crystal & system & method & remark & core-level Ga 2p binding-energy shift (relative to its element's mean in the defect-free film) [eV] \\
\hline
amorphous indium gallium zinc oxide with an atomic ratio of In:Ga:Zn = 2:3:1 & Ga atom (neighbours O at 1.83, 1.90, 1.90, 1.98 and 2.02 Å; nearest metal Ga at 2.77 Å; 2.55 Å from the defect) at interstitial H (charge +1; as a hydroxyl; nearest metals Ga at 2.5 Å, Ga at 2.6 Å, Ga at 2.6 Å, Zn at 2.7 Å and In at 2.8 Å) & r²SCAN ΔSCF & not checked against measurements; a learned potential made the glass; without the cell's charged background, about 0.2 eV higher per unit of positive charge & -0.20 \\